First-principles data

We ran r2SCAN+rVV10 on rescaled r2SCAN geometries on C_i in Si2Ta (space group P6_222, #180) (CH4/H2 atmosphere at 1 bar per gas, in the absence of compound formation) (remark: not checked against measurements) and found that its log10 of the carbon solubility (atoms per host atom) at 100 °C is -53.7, its log10 of the carbon solubility (atoms per host atom) at 400 °C is -27.6 and its log10 of the carbon solubility (atoms per host atom) at 800 °C is -15.2.